Computed values

According to rev-vdW-DF2, a layer of adsorbed CHC on Mo/Si-terminated tetragonal MoSi2(110) (slab area 1.25 × 10⁻¹⁴ cm² per cell) (remark: the surface itself rearranges; at best metastable in rev-vdW-DF2) has a WF at 9.6 per nm² of 3.70 eV and a mean Bader partial charge summed over each adsorbate, at 9.6 adsorbates per square nanometer of -1.02 e. At the scalar-relativistic CCSD(T) level, the Ir + Pb system (two neutral atoms in free space) (lowest-lying state found, measured from the free-atom dissociation limit) (remark: not checked against measurements; lacks spin-orbit coupling, which matters here; less sure, as one determinant describes the pair poorly) shows an interaction energy ΔE_int at 2.4 Å of -3.263 eV. At the ωB97M-V/C-PCM//B3LYP-D4 level, the aqueous cleavage of the B-O bond of B(OH)2-OH by H2O2 (keeping its O-O bond) (3 additional explicit H₂O, etchant at 1 mol L⁻¹, associative reaction path) (remark: this method missed its lab check; the change with temperature is unreliable) shows a base-10 logarithm of the per-bond Eyring rate in s⁻¹ at 80 °C and an etchant concentration of 1 mol L⁻¹ of 1.7. According to r²SCAN, the self-trapped-hole peroxide state (q = +2) in a-In-Ga-Zn-O with In:Ga:Zn = 3:1:1 (on atoms no more than a few Å from an O site at the VB top that originally had 1.87 Å Zn–O, 1.92 Å Ga–O and 2.03 Å In–O bonds) (remark: a learned potential made the glass; not checked against measurements, and a related check on crystals missed; a single hole may be bound too weakly; one site in one model; the holes would rather be in the valence band) has an effective correlation energy U of 0.17 eV. At the HSE06 on r²SCAN+rVV10 geometries level, t-ZrO2:In (P42/nmc) with 6.25% In on the cation sublattice and 1.56% charge-compensating V_O on the O sublattice (εxx = εyy = -2% referred to the polar phase's (001) plane, this phase's own lowest-energy orientation, one SQS realization, Zr30In2O63) (remark: not checked against measurements) shows a calculated electronic band gap (counting any defect levels) of 5.25 eV. At the RPBE at r²SCAN's lattice level, Mg on Si's site next to interstitial H in β-Si3N4 (P63/m) (charge -1, C1 symmetry, local vibrational mode: the 3rd highest of 3 found about its light atoms, mostly of atoms other than the defect's H, in a phonon gap) (remark: its lab check passed, but had no case like this; further local modes may be missing; may lie within the host's longitudinal optical band) shows a harmonic vibrational wavenumber of 762 1/cm. At the HSE06-D3(BJ)//r²SCAN+rVV10 level, the reaction Ge (second layer) + Si (top layer) → Ge (top layer) + Si (second layer) (direct exchange between the top two layers; the two bonded atoms swap places directly, with no adatom or vacancy to help) on Cl/Si(001)-(2×1) with ε∥ = +1.5% (slab model with a 2.44 nm² lateral cell) (remark: not checked against measurements) shows an energy of reaction of 0.33 eV. At the RPBE at r²SCAN's lattice level, In on Sn's site next to interstitial H in rutile SnO2 (P42/mnm) (charge 0, C1 symmetry, local vibrational mode: the highest of 3, mainly a stretch of O-H) shows a harmonic vibrational wavenumber of 3190 1/cm.